Calculated properties

Q: What does r2SCAN give for SrHf8C2N8 in P2/m, #10?
A: The cell volume per atom is 13.4 Å^3/atom.

Task: estimate the r2SCAN result for NaTa4Ni20Cu4Te4 in P4/mmm.
Answer: cell volume per atom 14.8 Å^3/atom

Task: estimate the r2SCAN result for YReB4 in Pbam, #55.
Answer: cell volume per atom 10.3 Å^3/atom

Task: estimate the r2SCAN result for Ta7Hg2C6 in P-3m1, #164 (spin-paired calculation).
Answer: cell volume per atom 13.0 Å^3/atom

Task: estimate the r2SCAN result for CaAuTlIn in Pmma, #51.
Answer: cell volume per atom 24.6 Å^3/atom

Q: What does r2SCAN give for Li2ScHfN3 in P2/m, #10?
A: The cell volume per atom is 10.3 Å^3/atom.

Q: What does r²SCAN+rVV10 give for CaBi30TcSe40S8 in P1, #1?
A: The cell volume per atom is 29.5 Å^3/atom.

Task: estimate the r2SCAN result for CaBeSi2C3 in P6_3/mmc, #194.
Answer: cell volume per atom 10.6 Å^3/atom

Task: estimate the r²SCAN+rVV10 result for HfMo2O8 (hafnium molybdate) in P-3m1, #164.
Answer: cell volume per atom 15.3 Å^3/atom

Q: What does r²SCAN+rVV10 give for K2SbOF5 in P4nc?
A: The cell volume per atom is 16.6 Å^3/atom.

Task: estimate the r2SCAN result for CsSc4Se6 in Pmm2.
Answer: cell volume per atom 28.4 Å^3/atom

Q: What does r²SCAN+rVV10 give for Na2Hg2CdS4 in Pbcn, #60?
A: The cell volume per atom is 22.8 Å^3/atom.